Calculated properties

## Co₂Si (space group #225), NM calculation
GGA-PBE results
remark: doubtful
density of states within about 0.4 eV of the Fermi energy: 1.284 states/eV per atom

## Ga₃Sc₄N₇ (space group #12)
GGA-PBEsol results
effective mass of electrons: 0.43 m_e